Simulation summary

Calculations on Li2GaVO4 (lithium gallium vanadium oxide) [I-4, No. 82] with HSE06 yield a lowest zone-center optical phonon frequency (negative if imaginary) of 213.7 cm-1. With PBEsol, we obtain for Be4 O1 Te3 [P-43m, No. 215] a shear sound speed (polycrystalline) of 3.030 km s⁻¹ and a θ_D from the mean sound velocity of 387.2 K. With rVV10, we obtain for Br2 H1 Sc1 [P6_3/mmc, No. 194] (at the lattice parameters of LuHBr2) a theoretical min. direct gap of 2.432 eV. With r2SCAN, we obtain for As1 Sb2 Sc4 Te1 [Cmmm, No. 65] a theoretical band gap of 0.00 eV. With LDA, we obtain for SrLaInSn [F-43m] a mean density of states in a window of roughly ±0.2 eV centred on E_F of 0.715 states/eV per atom and a ⟨v_F⟩ of 5.396 10⁵ m/s. With PET-OMat-S (machine-learned potential), we obtain for intermetallic PrAuPb [P6_3mc, No. 186] a Voigt–Reuss–Hill shear modulus of 32.62 GPa, a Young's modulus E in the Hill approximation of 83.66 GPa, an elastic stiffness coefficient c11 of 114.2 GPa, an elastic stiffness coefficient c12 of 62.60 GPa, an elastic stiffness coefficient c13 of 36.71 GPa and an elastic stiffness coefficient c33 of 88.87 GPa. With r²SCAN+D3(BJ), we obtain for alpha-KrF2 [I4/mmm, No. 139] (at p = 4 GPa) a theoretical band gap of 3.29 eV. Calculations on S3 Se3 Sn2 V1 [R3, No. 146] (biaxial ε_∥ = +1.2%, (0001) plane) with r²SCAN+D3(BJ) yield a unit-cell edge length a of 6.485 Å, a lattice constant c of 17.31 Å, a density of 4.909 g/cm3, a mean distance to the closest neighbouring atom of 2.480 Å, a shortest Se nearest-neighbour distance of 2.647 Å and a longest Se–X distance (X = first-shell neighbor) of 2.661 Å. With r2SCAN, we obtain for intermetallic SrCu2Sn2 [C2/m, No. 12] (-1% [001] uniaxial strain) a mean density of states in a window of roughly ±0.2 eV centred on E_F of 0.395 states/eV per atom, an E_strain of 0.617 meV atom⁻¹ and an axial stress under uniaxial loading (tensile positive) of -0.861 GPa. Calculations on Ge3 Mg1 O4 [I4mm, No. 107] with r²SCAN+rVV10 yield a formation energy of -1.47 eV per atom. With PBEsol+D3(BJ), we obtain for Lu2Te3 [P21/m] (remark: doubtful: it includes the strain energy of another functional's geometry) a formation energy of -1.18 eV per atom. Calculations on ordered Al0.75Ga0.25O [C2, No. 5] with r²SCAN+D3(BJ)-ATM yield an average electronic part of the relative permittivity of 4.139 and an orientationally averaged refractive index in the long-wavelength limit of 2.034.